Computed values

Within SevenNet-l3i5 (machine-learned potential), a Li_Cu center (next to 8 Cu and 4 Ni) in tetragonal NiCu3 [P4/mmm] (sublattice concentration 1/24) is found to have a substitution energy of -0.23 eV.
A Nb_Ni center in 2H-barium nickel trioxide (sublattice concentration 1/6) was studied in PBEsol, where its substitution energy equals -5.51 eV.
Within LDA, a Co_Cu center in cubic MgHfCu4 [F-43m] (sublattice concentration 1/16) (remark: doubtful: it includes the strain energy of another functional's geometry) is found to have a substitution energy of -0.06 eV.
Vanadium on the antimony site (6-fold site) in rhombohedral Sb4Te3 [R-3m] (sublattice concentration 1/16) was studied in PET-OMat-S (machine-learned potential), where its substitution energy equals -0.34 eV.
Within r2SCAN, Si substituting for Ga (site 1 of 3) in In2Ga5Sb7 [I-4m2] (1 in 10) (remark: doubtful) is found to have a substitution energy of 1.43 eV.
Within PBEsol, a Rb_Sr center in monoclinic SrAl4O7 (strontium dialuminate) [C2/c] (sublattice concentration 1/4) is found to have a substitution energy of 5.34 eV.
Within r2SCAN, an Al_Cu center in beta-CuCNS [R3m] (sublattice concentration 1/8) is found to have a substitution energy of 1.89 eV.
A B_C center (site 1 of 3) in monoclinic Zr6C5O [C2/m] (sublattice concentration 1/20) was studied in PBEsol, where its substitution energy equals 1.01 eV.
A La_Ba center in hexagonal Ba2Cu6P3 [P-62m] (sublattice concentration 1/6) was studied in PET-MAD-S 1.6 (machine-learned potential), where its substitution energy equals -0.12 eV.
Within PBEsol, a Sb_P center (3-fold site) in orthorhombic MgP2 [Cmce] (sublattice concentration 1/48) (remark: doubtful: the cell isn't fully relaxed) is found to have a substitution energy of 0.95 eV.
A Pb_Mo center (next to 9 Mo, 2 Ta and 3 Ti) in orthorhombic Ti3TaMo8 [Immm] (sublattice concentration 1/24) was studied in r²SCAN+rVV10, where its substitution energy equals 1.99 eV.
Within r²SCAN+rVV10, a Ge_In center in trigonal InGa5S6 [P3m1] (sublattice concentration 1/4) is found to have a substitution energy of 1.71 eV.
An Ir_Co center in tetragonal TaCoAl5 [P4/mmm] (sublattice concentration 1/4) was studied in LDA (remark: doubtful: it includes the strain energy of another functional's geometry), where its substitution energy equals -0.49 eV.
A Hf_Sc center in monoclinic Sc4Zr [C2/m] (sublattice concentration 1/24) was studied in AM05 (remark: doubtful: it includes the strain energy of another functional's geometry), where its substitution energy equals 0.09 eV.
A Rh_Ti center in B1 titanium(IV) carbide (sublattice concentration 1/16) was studied in PBEsol, where its substitution energy equals 3.72 eV.
Pt substituting for Au in AuCuIn2Te4 [I-4] (1 in 5) was studied in r2SCAN, where its substitution energy equals 0.50 eV.
Pt substituting for Fe in FeNi6Ge [P4/mmm] (1 in 4) was studied in r²SCAN+rVV10 (remark: doubtful: it includes the strain energy of another functional's geometry), where its substitution energy equals 0.68 eV.
Within MS1, an Al_Ga center in hexagonal CaAg3Ga2 [P6/mmm] (sublattice concentration 1/12) is found to have a substitution energy of -0.11 eV.
Ge substituting for C (next to 1 H) in LiC2HO2 [P-1] (1 in 12) was studied in PBEsol, where its substitution energy equals 2.22 eV.
Within r2SCAN, a Zr_Ta center in trigonal K3ScTa2O9 [P-3m1] (sublattice concentration 1/6) (remark: doubtful) is found to have a substitution energy of 1.84 eV.
Within SevenNet-0 (machine-learned potential), a Sc_Ti center in Ti2GaC MAX phase [P6_3/mmc] (sublattice concentration 1/16) is found to have a substitution energy of 0.58 eV.
Within MACE-MPA-0 (machine-learned potential), B substituting for C (site 1 of 4) in Si7C4Ge3 [P1] (1 in 8) is found to have a substitution energy of 0.05 eV.
Within SevenNet-l3i5 (machine-learned potential), a Cu_Au center in δ-AuSn (sublattice concentration 1/16) is found to have a substitution energy of 0.37 eV.
A Cu_Pd center (14-fold site) in hexagonal Pd5AuIn3 [P6_3/mcm] (sublattice concentration 1/20) was studied in PBEsol, where its substitution energy equals 0.76 eV.